Calculations on K2CaH3F (Immm, No. 71) (-0.5% (001) biaxial strain) with AK13 yield a computed direct gap Eg,dir of 6.192 eV.

With LDA, we obtain for BaLuO6Br (P312, No. 149) (external pressure of 3 GPa) a computed direct gap Eg,dir of 1.016 eV.

Calculations on FrCsAgInCl6 (F-43m, No. 216) with HSE06 yield a computed direct gap Eg,dir of 2.442 eV.

Calculations on BaYAuTe3 (P21/m) with HSE06 yield a computed direct gap Eg,dir of 1.008 eV.

Calculations on K2SnHfSe4 (P2/m) (+3.38% shear strain between [100] and [010]) with HISS+SOC yield a computed direct gap Eg,dir of 0.881 eV, an E_strain of 3.220 meV/atom and a stress in shear of 1.082 GPa.

Calculations on C54 RuAl2 (under uniaxial strain of -0.75% in the [010] direction) with HISS yield a computed direct gap Eg,dir of 1.918 eV, an E_strain of 0.837 meV/atom and a uniaxial stress σ (positive in tension) of -2.679 GPa.

With r2SCAN, we obtain for BaMg2PAs (P3m1, No. 156) a computed direct gap Eg,dir of 2.082 eV.

Calculations on KNaNb2O6 (Pm, No. 6) ((001) in-plane biaxial strain of -2.25%, no out-of-plane cell relaxation) with HSE06 yield a computed direct gap Eg,dir of 4.090 eV.